Bi3Sb in R3m by r²SCAN → formation energy 0.00 eV/atom
Sc2Hf3Ge4 in P2_1/c by r²SCAN+rVV10 → formation energy -0.86 eV/atom
V3B4 in Immm by r²SCAN → formation energy -0.88 eV/atom; vs observed: formation enthalpy -486.6 kJ/mol (298 K)
Mg4Se3S in R3m by r²SCAN+rVV10 → formation energy -1.49 eV/atom